DFT results

GLLB-SC gives Ga2B3N3P2 (Cm) (at 5 GPa) a harmonic average of the effective mass of holes over crystal directions of 0.395 m₀.

DFT (PBE) predicts that SiGe (C2/m) (+1.5% biaxial strain in the (100) plane) has a harmonic average of the effective mass of holes over crystal directions of 0.115 m₀, an energy relative to the unstrained structure of 5.190 meV per atom and a mean in-plane stress (negative in compression) of 2.482 GPa.

DFT (PBE) predicts that TaGaSr2O6 (I4/m) (+1% biaxial strain in the (001) plane) (remark: doubtful) has a harmonic average of the effective mass of holes over crystal directions of 1.520 m₀.

DFT (PBE) gives a sheet of Sn2SSe (on the lattice of Ge2SSe) a harmonic average of the effective mass of holes over crystal directions of 0.180 m₀.

GLLB-SC predicts that Cu3NbSe2S2 (Cmm2) has a harmonic average of the effective mass of holes over crystal directions of 0.651 m₀.

DFT (PBE) predicts that cubic perovskite CsGeCl3 has a harmonic average of the effective mass of holes over crystal directions of 0.066 m₀.

r2SCAN+D3(BJ) predicts that AlGa5N6 (R3) (-0.5% uniaxial strain along [0001]) has a harmonic average of the effective mass of holes over crystal directions of 0.501 m₀.

DFT (PBE) gives TiZrO4 (Pc) (+1.5% uniaxial strain along [100], other dimensions held) (remark: doubtful) a harmonic average of the effective mass of holes over crystal directions of 2.699 m₀.